DFT-LDA run on Bi4SSe4Te [#12] (remark: doubtful: it includes the strain energy of another functional's geometry) finished: E_f = -0.31 eV per atom
PET-OMat-S (machine-learned potential) run on intermetallic MgScCuZn [#216] finished: E_f = -0.26 eV per atom
rev-vdW-DF2 run on Mo3S4Se6W2 [#8] (remark: doubtful: it includes the strain energy of another functional's geometry) finished: E_f = -0.77 eV per atom
LAK run on In2MgO6Si [#87] finished: E_f = -2.27 eV per atom
PET-OMat-S (machine-learned potential) run on intermetallic Ca5Ag4Zn [#123] finished: E_f = -0.30 eV per atom
rMS-RPBEl run on silver antimonide AgSb3 [#166] (remark: doubtful: it includes the strain energy of another functional's geometry) finished: E_f = 0.06 eV per atom
r2SCAN meta-GGA run on C2SiTi2V2 [#12] finished: E_f = -0.55 eV per atom
rev-vdW-DF2 run on S7Se [#1] finished: E_f = -0.08 eV per atom
MACE-MPA-0 (machine-learned potential) run on intermetallic CaIrSn [#129] finished: E_f = -0.54 eV per atom
GGA-PBEsol run on Cd4SSeTe2 [#8] finished: E_f = -0.45 eV per atom
GGA-PBEsol run on cobalt zinc silicide Co2ZnSi [#225] finished: E_f = -0.41 eV per atom
PET-OMat-S (machine-learned potential) run on intermetallic ZrOsFeSn [#215] finished: E_f = -0.22 eV per atom
r2SCAN meta-GGA run on intermetallic Ag2Cu3 [#166] finished: E_f = 0.12 eV per atom
GGA-PBEsol run on Co4As3PS4 [Cm] finished: E_f = -0.59 eV per atom
N12 run on barium tin oxide Ba2Sn3O8 [#12] finished: E_f = -2.10 eV per atom
r2SCAN+D3(BJ)+SOC run on Ga4P3Sb [#8] (remark: doubtful: it includes the strain energy of another functional's geometry) finished: E_f = -0.39 eV per atom
GGA-PBEsol run on intermetallic VPt4 [#87] finished: E_f = -0.38 eV per atom
r2SCAN meta-GGA run on Hf5Ga [Cmmm] finished: E_f = -0.14 eV per atom
RPA@PBEsol run on intermetallic V4Co3Os [#229] (remark: doubtful: it includes the strain energy of another functional's geometry) finished: E_f = -0.14 eV per atom
HSE06 hybrid DFT run on Pb3SSe2TeZn [#38] (remark: doubtful: it relaxed to a cell whose proportions differ from the given one's by over 8%) finished: E_f = -0.50 eV per atom
r2SCAN meta-GGA run on Cs4SSeTe4Tl4 [#2] finished: E_f = -0.79 eV per atom
GGA-PBEsol run on intermetallic Ti7NbMo2Ni2 [#107] finished: E_f = -0.14 eV per atom
SCAN run on LaY2Ga6 [R-3m] (remark: doubtful: it includes the strain energy of another functional's geometry) finished: E_f = -0.80 eV per atom
GGA-PBEsol run on barium strontium tin sulfide Ba3Sr2SnS6 [#5] finished: E_f = -1.86 eV per atom